First-principles data

ZrCu₂Zn [#225] by DFT (PBE) => heat of formation -0.24 eV per atom
KPdGe2 [R-3m] by r2SCAN+rVV10 => magnetization M 0.00 μB/atom
Li3FeF6 [P-31c] by r2SCAN+U => largest atom-resolved magnetic moment 4.07 Bohr magnetons, magnetization 0.00 T, FM stabilisation energy against the most favourable competing order -0.7 meV per magnetic atom
Li6SiCl2 [Immm] by r2SCAN meta-GGA => crystallographic density Dx 1.34 g/cm3, cohesive energy per atom 2.76 eV per atom
Cu(OH)F [Pna21] by r2SCAN meta-GGA => magnetization M 0.00 μB/atom
PtBe [#198] by DFT (PBE) => rigidity modulus 69 GPa, Young's modulus of elasticity 186 GPa
CaMnGe [Amm2] by r2SCAN meta-GGA (remark: the magnetic order is undecided) => magnetization M 0.42 μB/atom
BaCa2Zn3Si3 [P-6m2] by r2SCAN meta-GGA => crystallographic density Dx 3.98 g/cm3, E_hull (compound itself excluded from the hull) 35 meV per atom, cohesive energy per atom 3.21 eV per atom, DOS(EF) 0.43 per eV per atom